DFT results

PbO₂ in Pnma, #62, Ir substitutional on Pb, 1 of 8 replaced / HSE / substitutional energy: 0.30 eV
MoRu₃Si₂ in P4/mmm, #123, Mn substitutional on Ru (13-fold site), 1 of 12 replaced / GAM (remark: doubtful: it includes the strain energy of another functional's geometry) / substitutional energy: 1.26 eV
ordered Hg₀.₄Zn₀.₆S₀.₆Se₀.₄ in R3m, #160, I substitutional on Se (site 1 of 2), 1 of 8 replaced / LDA (remark: doubtful: it includes the strain energy of another functional's geometry) / substitutional energy: 0.62 eV
CaCrNiAs₂ in I4̄m2, #119, Mo substitutional on Cr, 1 of 5 replaced / r²SCAN+rVV10 (remark: doubtful: it includes the strain energy of another functional's geometry) / substitutional energy: 0.32 eV
Ta₂CrC₃ in P3̄m1, #164, Cu substitutional on Cr, 1 of 8 replaced / r²SCAN / substitutional energy: 3.25 eV
MnFe₆Ga in P6̄m2, #187, Al substitutional on Fe (site 2 of 2), 1 of 18 replaced / MACE-MPA-0 (machine-learned potential) / substitutional energy: -0.65 eV
TiNbCN in C2/m, #12, Mn substitutional on Ti (next to 5 C and 1 N), 1 of 12 replaced / HSE (remark: doubtful: it includes the strain energy of another functional's geometry) / substitutional energy: 3.36 eV
HfIrCoIn in F4̄3m, #216, Rh substitutional on Co, 1 of 8 replaced / PET-OMat-S (machine-learned potential) / substitutional energy: -0.93 eV
Pt₃Se₄ in I4₁/amd, #141, Sb substitutional on Pt (6-fold site), 1 of 12 replaced / HSE / substitutional energy: 1.56 eV
HgZn4Te5 in I-4m2, Bi substituting for Te (site 1 of 3), 1 in 25 / r²SCAN / substitutional energy: 2.17 eV
TlOCl, I substitutional on Cl in a sheet, 1 of 8 replaced / MACE-MPA-0 (machine-learned potential) / substitutional energy: 0.50 eV
CuTa2O6 in Imm2, Ti substituting for Ta, 1 in 8 / GGA-PBEsol / substitutional energy: 1.35 eV
chalcopyrite ZnSnAs2 in I-42d, P substituting for As, 1 in 16 / r²SCAN+rVV10+SOC (remark: doubtful: it includes the strain energy of another functional's geometry) / substitutional energy: -0.01 eV
In₆Ga in C2/m, #12, Cd substitutional on In (next to 2 Ga and 10 In), 1 of 24 replaced / HSE / substitutional energy: 0.11 eV
CaYNi₄Si₄ in Cmmm, #65, Pd substitutional on Ni, 1 of 12 replaced / r²SCAN+rVV10 / substitutional energy: -0.18 eV
ordered In₀.₈₇₅Al₀.₁₂₅P₀.₂₅Sb₀.₇₅ in Pm, #6, Sn substitutional on P (next to 4 In), 1 of 4 replaced / MS0 (remark: doubtful: it includes the strain energy of another functional's geometry) / substitutional energy: 0.58 eV